1. monoclinic Ta$_{4}$Nb$_{2}$TiC$_{7}$ (Cm, no. 8), neutral vacant C site (site 7 of 7), 42-site supercell, all Δμ = 0 relative to the elemental phases: r²SCAN+rVV10+SOC (remark: doubtful: it includes the strain energy of another functional's geometry) E$_{form}$ 0.69 eV
2. trigonal Ba$_{6}$RhSb$_{2}$ (P31m, no. 157), neutral vacant Ba site (11-fold site), 27-site supercell, all Δμ = 0 relative to the elemental phases: HSE06 (remark: doubtful: it includes the strain energy of another functional's geometry) E$_{form}$ -0.15 eV
3. trigonal TiRhAs (P31m, no. 157), neutral vacant Rh site, 27-site supercell, all Δμ = 0 relative to the elemental phases: r²SCAN+SOC E$_{form}$ 1.29 eV
4. Cs2Ga3 (Fmmm), neutral Ga vacancy (4-fold site), 30-atom cell, Cs-rich: SevenNet-0 (machine-learned potential) E$_{form}$ 0.40 eV
5. SrB2NbO6 (R-3), neutral O vacancy, 30-atom cell, from the pure elements: SevenNet-0 (machine-learned potential) E$_{form}$ 5.41 eV
6. rhombohedral GaB$_{4}$P$_{5}$ (R3m, no. 160), neutral Ga self-interstitial, 40-site supercell, all Δμ = 0 relative to the elemental phases: r²SCAN+SOC (remark: doubtful: it includes the strain energy of another functional's geometry) E$_{form}$ 4.97 eV
7. cubic TaAl$_{7}$ (Fm$\bar{3}$m, no. 225), neutral vacant Al site (next to 12 Al), supercell size: 64 atoms, chemical potential limit: Al-rich: r2SCAN (remark: doubtful) E$_{form}$ -0.22 eV
8. tetragonal MnRh$_{4}$NiGa$_{2}$ (P4/mmm, no. 123), neutral vacant Ga site (site 2 of 2), 32-site supercell, all Δμ = 0 relative to the elemental phases: PBEsol E$_{form}$ 3.79 eV
9. trigonal Zr$_{6}$PtGe$_{2}$ (P31m, no. 157), neutral vacant Zr site (4-fold site), 27-site supercell, all Δμ = 0 relative to the elemental phases: optB86b-vdW (remark: doubtful: it includes the strain energy of another functional's geometry) E$_{form}$ 2.56 eV
10. cubic Fe$_{2}$AlSi (Pm$\bar{3}$m, no. 221), neutral vacant Si site (site 2 of 2), 32-site supercell, all Δμ = 0 relative to the elemental phases: vdW-DF2 (remark: doubtful: it includes the strain energy of another functional's geometry) E$_{form}$ 2.28 eV
11. CdCl$_{2}$, neutral vacant Cd site in a sheet, supercell size: 36 atoms, chemical potential limit: Cl-rich: PET-OMat-S (machine-learned potential) E$_{form}$ 1.32 eV
12. tetragonal ScRuNiSi$_{2}$ (I$\bar{4}$m2, no. 119), neutral vacant Ru site, 25-site supercell, all Δμ = 0 relative to the elemental phases: PBEsol E$_{form}$ 1.48 eV
13. trigonal HfNiCuIn (P$\bar{3}$m1, no. 164), neutral antisite Hf on the Cu sublattice, 32-site supercell, all Δμ = 0 relative to the elemental phases: r2SCAN E$_{form}$ 2.20 eV
14. tetragonal Y$_{4}$Ag (I4/m, no. 87), neutral Y self-interstitial, supercell size: 25 atoms, chemical potential limit: Ag-rich: PBEsol E$_{form}$ 2.52 eV
15. rhombohedral ordered Sn$_{1.5}$GeSi$_{0.5}$N$_{4}$ (R3m, no. 160), neutral vacant N site (site 4 of 4), 56-site supercell, all Δμ = 0 relative to the elemental phases: LDA (remark: doubtful: it includes the strain energy of another functional's geometry) E$_{form}$ 2.12 eV
16. In6AlSb7 (Imm2), neutral In vacancy (site 2 of 3), 28-atom cell, from the pure elements: PET-OMat-S (machine-learned potential) E$_{form}$ 2.22 eV
17. tetragonal Ba$_{8}$Sb$_{5}$Te (I$\bar{4}$, no. 82), neutral antisite Te on the Sb sublattice (site 1 of 2), 28-site supercell, all Δμ = 0 relative to the elemental phases: PBEsol E$_{form}$ -1.88 eV
18. Cs₂PdI₂Br₄ (I4/mmm), neutral iodine antisite on the bromine site, relative to the pure elements, supercell of 36 atoms: HSE06 (remark: doubtful: it includes the strain energy of another functional's geometry) E$_{form}$ 0.43 eV
19. monoclinic Na$_{2}$LaBiTe$_{4}$ (P2/m, no. 10), neutral antisite La on the Na sublattice (site 2 of 2), 32-site supercell, all Δμ = 0 relative to the elemental phases: SevenNet-0 (machine-learned potential) E$_{form}$ -1.75 eV
20. orthorhombic Co$_{5}$NiCu$_{2}$ (Pmm2, no. 25), neutral vacant Ni site, 32-site supercell, all Δμ = 0 relative to the elemental phases: r2SCAN E$_{form}$ 1.63 eV
21. tetragonal Hf$_{3}$ZrTi$_{2}$N$_{6}$ (P4/mmm, no. 123), neutral vacant N site (next to 2 Hf and 4 Ti), 48-site supercell, all Δμ = 0 relative to the elemental phases: PET-OMat-S (machine-learned potential) E$_{form}$ 2.86 eV
22. Zr3GaO (Cmcm), neutral Ga-on-Zr antisite (15-fold site), 30-atom cell, from the pure elements: HSE06 (remark: doubtful: it includes the strain energy of another functional's geometry) E$_{form}$ 1.28 eV
23. tetragonal Y$_{2}$PdAu$_{3}$Ga$_{4}$ (P$\bar{4}$m2, no. 115), neutral Pd self-interstitial, 30-site supercell, all Δμ = 0 relative to the elemental phases: r2SCAN E$_{form}$ 0.59 eV
24. rhombohedral SrCaPI (R3m, no. 160), neutral vacant Sr site, 28-site supercell, all Δμ = 0 relative to the elemental phases: LDA (remark: doubtful: it includes the strain energy of another functional's geometry) E$_{form}$ 5.17 eV